First-principles data

1. Zn2SCl2 (space group P-3m1): rVV10 mean atomic volume 20 Å3/atom
2. NaCu2 (space group Fd-3m): MS-PBEl mean atomic volume 15 Å3/atom